(110) TaW₂Mo surface (space group F-43m), slab thickness = 9.0 Å by HLE17 -> work function 5.0 eV
(11-20) CsICl₆ surface (space group R-3m), slab thickness = 15.0 Å by PET-OMat-S (machine-learned potential) -> surface energy 0.0 J/m2
(100) Hf₆C₃N₂O surface (space group C2/m), slab thickness = 20.5 Å by MS-B86bl -> density of states within about 0.2 eV of the Fermi level 0.244 states/eV per atom
(110) Zr₅Ru₄Cu surface (space group P4/mmm), slab thickness = 6.8 Å by HSE06 (remark: doubtful: it includes the strain energy of another functional's geometry) -> surface energy 2.2 J/m2